Computed values

compound & symmetry & theory & result \\
\hline
BiPaO$_{4}$ & I4$_{1}$/amd, tetragonal & DFT (r2SCAN) & mean Bader basin volume V$_{Bader}$ of Bi 16.2 Å^3; mean Bader basin volume V$_{Bader}$ of Pa 15.3 Å^3; mean Bader basin volume V$_{Bader}$ of O 12.6 Å^3 \\
K$_{2}$CuSbCl$_{6}$ & P1, triclinic & r2SCAN+rVV10 & mean Bader basin volume V$_{Bader}$ of K 21.8 Å^3; mean Bader basin volume V$_{Bader}$ of Cu 14.4 Å^3; mean Bader basin volume V$_{Bader}$ of Sb 19.5 Å^3; mean Bader basin volume V$_{Bader}$ of Cl 33.0 Å^3 \\
magnesium monosulfide (MgS) & P6$_{3}$/m, hexagonal & r2SCAN+rVV10 & mean Bader basin volume V$_{Bader}$ of Mg 6.5 Å^3; mean Bader basin volume V$_{Bader}$ of S 42.4 Å^3 \\
RbZn2AsH2 & Cmcm & DFT (r2SCAN) & mean Bader basin volume V$_{Bader}$ of Rb 30.7 Å^3; mean Bader basin volume V$_{Bader}$ of Zn 14.8 Å^3; mean Bader basin volume V$_{Bader}$ of As 39.5 Å^3; mean Bader basin volume V$_{Bader}$ of H 12.2 Å^3 \\
CsRb$_{2}$PdCl$_{5}$ & P4/mbm, tetragonal & r2SCAN+rVV10 & mean Bader basin volume V$_{Bader}$ of Cs 39.6 Å^3; mean Bader basin volume V$_{Bader}$ of Rb 26.0 Å^3; mean Bader basin volume V$_{Bader}$ of Pd 23.1 Å^3; mean Bader basin volume V$_{Bader}$ of Cl 32.3 Å^3 \\
LaY$_{2}$Ru & Pnma, orthorhombic & DFT (r2SCAN) & mean Bader basin volume V$_{Bader}$ of La 29.1 Å^3; mean Bader basin volume V$_{Bader}$ of Y 23.7 Å^3; mean Bader basin volume V$_{Bader}$ of Ru 37.0 Å^3 \\
KGeTaS$_{5}$ & P$\bar{1}$, triclinic & DFT (r2SCAN) & mean Bader basin volume V$_{Bader}$ of K 23.5 Å^3; mean Bader basin volume V$_{Bader}$ of Ge 12.5 Å^3; mean Bader basin volume V$_{Bader}$ of Ta 12.2 Å^3; mean Bader basin volume V$_{Bader}$ of S 30.8 Å^3 \\
CsIOF4 & Pnma & DFT (r2SCAN) & mean Bader basin volume V$_{Bader}$ of Cs 36.8 Å^3; mean Bader basin volume V$_{Bader}$ of I 14.1 Å^3; mean Bader basin volume V$_{Bader}$ of O 18.7 Å^3; mean Bader basin volume V$_{Bader}$ of F 16.9 Å^3 \\
Mo$_{2}$MnFe$_{5}$B$_{2}$ & P4/mbm, tetragonal & DFT (r2SCAN) & mean Bader basin volume V$_{Bader}$ of Mo 13.8 Å^3; mean Bader basin volume V$_{Bader}$ of Mn 11.1 Å^3; mean Bader basin volume V$_{Bader}$ of Fe 10.6 Å^3; mean Bader basin volume V$_{Bader}$ of B 8.2 Å^3 \\
ordered HfRhCuIn$_{0.5}$Al$_{0.5}$ & P$\bar{4}$m2, tetragonal & DFT (r2SCAN) & mean Bader basin volume V$_{Bader}$ of Hf 13.2 Å^3; mean Bader basin volume V$_{Bader}$ of Rh 22.0 Å^3; mean Bader basin volume V$_{Bader}$ of Cu 15.0 Å^3; mean Bader basin volume V$_{Bader}$ of In 17.4 Å^3; mean Bader basin volume V$_{Bader}$ of Al 8.6 Å^3 \\
C10H8N2O3S & P-1 & r2SCAN+rVV10 & mean Bader basin volume V$_{Bader}$ of C 9.9 Å^3; mean Bader basin volume V$_{Bader}$ of H 5.2 Å^3; mean Bader basin volume V$_{Bader}$ of O 17.5 Å^3; mean Bader basin volume V$_{Bader}$ of N 13.9 Å^3; mean Bader basin volume V$_{Bader}$ of S 5.0 Å^3 \\
Rb$_{2}$Np$_{3}$IrO$_{12}$ & P1, triclinic & r2SCAN+U & mean Bader basin volume V$_{Bader}$ of Rb 30.7 Å^3; mean Bader basin volume V$_{Bader}$ of Np 14.4 Å^3; mean Bader basin volume V$_{Bader}$ of Ir 11.8 Å^3; mean Bader basin volume V$_{Bader}$ of O 16.1 Å^3 \\
LiGeSe2 & P-1 & DFT (r2SCAN) & mean Bader basin volume V$_{Bader}$ of Li 4.2 Å^3; mean Bader basin volume V$_{Bader}$ of Ge 16.4 Å^3; mean Bader basin volume V$_{Bader}$ of Se 37.1 Å^3 \\
Sc$_{2}$HfIr$_{3}$Ge$_{3}$ & Amm2, orthorhombic & DFT (r2SCAN) & mean Bader basin volume V$_{Bader}$ of Sc 10.4 Å^3; mean Bader basin volume V$_{Bader}$ of Hf 13.5 Å^3; mean Bader basin volume V$_{Bader}$ of Ir 21.3 Å^3; mean Bader basin volume V$_{Bader}$ of Ge 16.5 Å^3 \\
Ti$_{3}$V$_{2}$W(PO$_{4}$)$_{6}$ & R3, rhombohedral & r2SCAN+U & mean Bader basin volume V$_{Bader}$ of Ti 7.3 Å^3; mean Bader basin volume V$_{Bader}$ of V 11.9 Å^3; mean Bader basin volume V$_{Bader}$ of W 13.2 Å^3; mean Bader basin volume V$_{Bader}$ of P 2.8 Å^3; mean Bader basin volume V$_{Bader}$ of O 15.3 Å^3 \\
C$_{10}$H$_{12}$AgF$_{3}$N$_{2}$O$_{2}$ & P$\bar{1}$, triclinic & r2SCAN+rVV10 & mean Bader basin volume V$_{Bader}$ of Ag 20.1 Å^3; mean Bader basin volume V$_{Bader}$ of C 8.0 Å^3; mean Bader basin volume V$_{Bader}$ of O 16.6 Å^3; mean Bader basin volume V$_{Bader}$ of N 13.1 Å^3; mean Bader basin volume V$_{Bader}$ of H 5.9 Å^3; mean Bader basin volume V$_{Bader}$ of F 14.8 Å^3 \\
FeSO$_{4}$·4H$_{2}$O & P2$_{1}$/c, monoclinic & r2SCAN+U+rVV10 & mean Bader basin volume V$_{Bader}$ of Fe 9.6 Å^3; mean Bader basin volume V$_{Bader}$ of H 1.8 Å^3; mean Bader basin volume V$_{Bader}$ of S 3.5 Å^3; mean Bader basin volume V$_{Bader}$ of O 15.9 Å^3 \\
C6H5NO4S & P21/c & r2SCAN+rVV10 & mean Bader basin volume V$_{Bader}$ of C 9.1 Å^3; mean Bader basin volume V$_{Bader}$ of H 4.9 Å^3; mean Bader basin volume V$_{Bader}$ of O 16.6 Å^3; mean Bader basin volume V$_{Bader}$ of N 7.2 Å^3; mean Bader basin volume V$_{Bader}$ of S 23.4 Å^3 \\
Al2UO6 & C2/m & DFT (r2SCAN) & mean Bader basin volume V$_{Bader}$ of Al 3.2 Å^3; mean Bader basin volume V$_{Bader}$ of U 13.8 Å^3; mean Bader basin volume V$_{Bader}$ of O 12.7 Å^3 \\
Rb$_{3}$HfF$_{7}$ & Cm, monoclinic & DFT (r2SCAN) & mean Bader basin volume V$_{Bader}$ of Rb 26.3 Å^3; mean Bader basin volume V$_{Bader}$ of Hf 9.7 Å^3; mean Bader basin volume V$_{Bader}$ of F 16.4 Å^3 \\
Mn$_{15}$O$_{20}$Br$_{6}$ & Fm$\bar{3}$m, cubic & r2SCAN+U & mean Bader basin volume V$_{Bader}$ of Mn 8.5 Å^3; mean Bader basin volume V$_{Bader}$ of O 12.2 Å^3; mean Bader basin volume V$_{Bader}$ of Br 31.2 Å^3 \\
SrMnRuAs$_{2}$ & I$\bar{4}$m2, tetragonal & DFT (r2SCAN) & mean Bader basin volume V$_{Bader}$ of Sr 19.0 Å^3; mean Bader basin volume V$_{Bader}$ of Mn 12.3 Å^3; mean Bader basin volume V$_{Bader}$ of Ru 19.6 Å^3; mean Bader basin volume V$_{Bader}$ of As 24.6 Å^3 \\
Cu2NpI6 & C2/m & r2SCAN+U+rVV10 & mean Bader basin volume V$_{Bader}$ of Cu 15.6 Å^3; mean Bader basin volume V$_{Bader}$ of Np 22.0 Å^3; mean Bader basin volume V$_{Bader}$ of I 45.7 Å^3 \\
VMo$_{5}$B$_{4}$ & P4/m, tetragonal & DFT (r2SCAN) & mean Bader basin volume V$_{Bader}$ of V 9.3 Å^3; mean Bader basin volume V$_{Bader}$ of Mo 13.0 Å^3; mean Bader basin volume V$_{Bader}$ of B 9.1 Å^3 \\